DFT results

TiAl3Co4 [Im-3m, cubic] | r2SCAN meta-GGA (remark: doubtful: a missing or small moment may come from starting with too little spin, or none) | mixing energy relative to TiCo and AlCo in the Pm-3m structure: -1.263 meV per atom